r2SCAN gives HgW4S8 (R-3m) a ρ of 7.71 g/cm³, an energy relative to the most stable decomposition products of 8 meV atom⁻¹ and a cohesive energy (E_coh) of 5.13 eV per atom.

r2SCAN+rVV10 predicts that Ta2VSe2S4 (Cm, #8) has a ρ of 6.39 g/cm³, an energy relative to the most stable decomposition products of 30 meV atom⁻¹ and a cohesive energy (E_coh) of 5.46 eV per atom.

r2SCAN gives Zr30In5CBi18 (R-3m, #166) a ρ of 9.52 g/cm³, an energy relative to the most stable decomposition products of 30 meV atom⁻¹, a cohesive energy (E_coh) of 4.76 eV per atom and a N(E_F) of 0.35 per eV per atom.

r2SCAN predicts that ZnInSbTe (Pmn21, #31) has a ρ of 5.59 g/cm³, an energy relative to the most stable decomposition products of 29 meV atom⁻¹ and a cohesive energy (E_coh) of 2.55 eV per atom.

r2SCAN+rVV10 predicts that OsSbP (P21/c, #14) has a ρ of 10.60 g/cm³, an energy relative to the most stable decomposition products of 76 meV atom⁻¹ and a cohesive energy (E_coh) of 5.19 eV per atom.

r2SCAN predicts that CsNbN2 (I-42d, #122) has a ρ of 4.97 g/cm³, an energy relative to the most stable decomposition products of -236 meV atom⁻¹ and a cohesive energy (E_coh) of 5.19 eV per atom.

r2SCAN gives dipotassium ditungstate (P21/c, #14) a ρ of 5.78 g/cm³, an energy relative to the most stable decomposition products of -20 meV atom⁻¹ and a cohesive energy (E_coh) of 5.81 eV per atom.

r2SCAN+rVV10 gives BiSc4Te3 (I4/mmm, #139) a ρ of 6.27 g/cm³, an energy relative to the most stable decomposition products of 56 meV atom⁻¹, a cohesive energy (E_coh) of 4.55 eV per atom and a N(E_F) of 0.62 per eV per atom.